Calculated properties

[r2SCAN meta-GGA] non-crystalline In–Ga–Zn oxide with [In]:[Ga]:[Zn] = 1:2:1, 12 O atoms (those within 4 Å of the defect) at interstitial H (charge -1; as H on metal; nearest metals Ga at 1.6 Å, Zn at 2.2 Å, Zn at 2.6 Å, Ga at 3.1 Å and Ga at 3.2 Å) (remark: not checked against measurements; a learned potential made the glass; usually not the lowest form at this charge; includes a lasting rearrangement of the glass; without the cell's charged background, about 0.2 eV higher per unit of positive charge): mean O 1s ΔBE (initial state, same atoms, defective minus defect-free) = -0.19 eV
[r2SCAN meta-GGA] amorphous Ga-Zn-O with Ga:Zn = 1:1, 11 O atoms (those within 4 Å of the defect) at interstitial H (charge -1; as H on metal; nearest metals Ga at 1.5 Å, Zn at 2.1 Å, Ga at 2.7 Å, Zn at 2.9 Å and Ga at 3.1 Å) (remark: not checked against measurements; a learned potential made the glass; usually not the lowest form at this charge; without the cell's charged background, about 0.2 eV higher per unit of positive charge): mean O 1s ΔBE (initial state, same atoms, defective minus defect-free) = -0.27 eV
[r2SCAN meta-GGA] low-density amorphous InGaZnO4 (5.24 g/cm³), 14 O atoms (those within 4 Å of the defect) at an O vacancy with one H 2.5 Å away (charge -1; as H on metal; the missing O was bonded to 1 In and 2 Zn; the metals nearest to the vacant site are Zn at 1.2 Å, In at 1.9 Å, Zn at 2.8 Å, Ga at 3.1 Å and Ga at 3.4 Å) (remark: not checked against measurements; a learned potential made the glass; metals trap two of the electrons, and in HSE06 such forms are almost never as stable as charge +1; without the cell's charged background, about 0.2 eV higher per unit of positive charge): mean O 1s ΔBE (initial state, same atoms, defective minus defect-free) = -0.03 eV
[r2SCAN meta-GGA] amorphous In-Ga-O with In:Ga = 1:2, 10 non-hydroxyl O atoms (those within 4 Å of the defect) at interstitial H (charge -1; as a hydroxyl; nearest metals Ga at 2.4 Å, Ga at 2.5 Å, Ga at 2.8 Å, In at 2.9 Å and In at 3.2 Å) (remark: not checked against measurements; a learned potential made the glass; metals trap two of the electrons, and in HSE06 such forms are almost never as stable as charge +1; includes a lasting rearrangement of the glass; without the cell's charged background, about 0.2 eV higher per unit of positive charge): mean O 1s ΔBE (initial state, same atoms, defective minus defect-free) = -0.13 eV
[r2SCAN meta-GGA] amorphous In-Ga-O with In:Ga = 2:1, 11 non-hydroxyl O atoms (those within 4 Å of the defect) at interstitial H (charge +1; as a hydroxyl; nearest metals In at 2.6 Å, In at 2.6 Å, In at 2.8 Å, Ga at 2.8 Å and Ga at 3.0 Å) (remark: not checked against measurements; a learned potential made the glass; without the cell's charged background, about 0.2 eV higher per unit of positive charge): mean O 1s ΔBE (initial state, same atoms, defective minus defect-free) = 0.13 eV
[r2SCAN meta-GGA] amorphous In-Zn-O with In:Zn = 2:1, 17 O atoms (those within 4 Å of the defect) at an O vacancy with one H 2.5 Å away (charge -1; as H on metal; the missing O was bonded to 4 In; the metals nearest to the vacant site are In at 1.6 Å, In at 1.9 Å, In at 2.4 Å, In at 2.6 Å and Zn at 3.6 Å) (remark: not checked against measurements; a learned potential made the glass; it may ionize in a larger cell; metals trap two of the electrons, and in HSE06 such forms are almost never as stable as charge +1; without the cell's charged background, about 0.2 eV higher per unit of positive charge): mean O 1s ΔBE (initial state, same atoms, defective minus defect-free) = -0.01 eV
[r2SCAN meta-GGA] amorphous Ga-Zn-O with Ga:Zn = 5:1, 15 O atoms (those within 4 Å of the defect) at an O vacancy (charge +2; the missing O was bonded to 3 Ga; nearest metals Ga at 2.0 Å, Ga at 2.2 Å, Ga at 2.2 Å, Ga at 3.1 Å and Ga at 3.6 Å) (remark: not checked against measurements; a learned potential made the glass; without the cell's charged background, about 0.2 eV higher per unit of positive charge): mean O 1s ΔBE (initial state, same atoms, defective minus defect-free) = 0.35 eV
[r2SCAN meta-GGA] amorphous In-Zn-O with In:Zn = 1:3, 16 non-hydroxyl O atoms (those within 4 Å of the defect) at an O vacancy holding two H (charge +2; as one H on metal and a hydroxyl; the missing O was bonded to 4 Zn; nearest metals Zn at 1.9 Å, Zn at 1.9 Å, Zn at 2.1 Å, Zn at 3.2 Å and Zn at 3.4 Å) (remark: not checked against measurements; a learned potential made the glass; without the cell's charged background, about 0.2 eV higher per unit of positive charge): mean O 1s ΔBE (initial state, same atoms, defective minus defect-free) = 0.17 eV